{"formula": "AgCuGa2Te2Se2", "sg": "C2", "case": "Ga vacancy, site 2b at 0 0.27 0.5, in the growth that favours it most", "xc": "r2SCAN+rVV10 with HSE06 band edges", "remark": "further charges may be stable", "defect formation energy ΔHD,q (q = -2, EF = EV) [eV]": 2.82, "defect formation energy ΔHD,q (q = -3, EF = EV) [eV]": 3.52}
{"formula": "orthorhombic perovskite bismuth indate(110)", "sg": "Pna21, No. 33", "case": "terminated by half a plane of Bi, with half a plane of O, half a plane of Bi and 2 O beneath, from the bulk band edges", "xc": "r2SCAN meta-GGA", "ionization potential (IP) [eV]": 5.65}